Computed values

AlThSi2 (P-3m1, No. 164) by r²SCAN => net spin moment 0.00 μ_B/atom
AlAc3S6 (Cmc21, No. 36) by r²SCAN => net spin moment 0.00 μ_B/atom